1. Sr2O(CN2) [R-3m]: r2SCAN E(VB) − E(VB−1) 0.00 eV
2. Ba2Cu2Se2S [C2/m]: r2SCAN+rVV10 E(VB) − E(VB−1) 0.01 eV
3. Ba2PF [P3m1, No. 156]: r2SCAN+rVV10 E(VB) − E(VB−1) 0.07 eV
4. BaAl2Sb2O7 [R32]: r2SCAN E(VB) − E(VB−1) 0.62 eV
5. magnesium sulphate [F-43m, No. 216]: r2SCAN E(VB) − E(VB−1) 0.00 eV
6. MgHgSe2 [Cm, No. 8]: r2SCAN+rVV10 E(VB) − E(VB−1) 0.02 eV
7. C16H14N4O5 [P-1, No. 2]: r2SCAN+rVV10 E(VB) − E(VB−1) 0.02 eV
8. C19H18O3 [P-1, No. 2]: r2SCAN+rVV10 E(VB) − E(VB−1) 0.01 eV
9. ZnSbF5 [C2/c]: r2SCAN E(VB) − E(VB−1) 0.26 eV
10. Ag2GaSbS4 [Pmn21, No. 31]: r2SCAN E(VB) − E(VB−1) 0.08 eV
11. Ca2BN2H [Pnma, No. 62]: r2SCAN E(VB) − E(VB−1) 0.06 eV
12. RbPbIO6 [P6322, No. 182]: r2SCAN E(VB) − E(VB−1) 0.00 eV
13. FrCl4F [C2/m, No. 12]: r2SCAN+rVV10 E(VB) − E(VB−1) 0.00 eV
14. Rb2LiLa(BO3)2 [P21/c, No. 14]: r2SCAN E(VB) − E(VB−1) 0.00 eV
15. NH4OCN [P4/nmm, No. 129]: r2SCAN+rVV10 E(VB) − E(VB−1) 0.00 eV
16. Sr2IF3 [C2/m, No. 12]: r2SCAN E(VB) − E(VB−1) 0.05 eV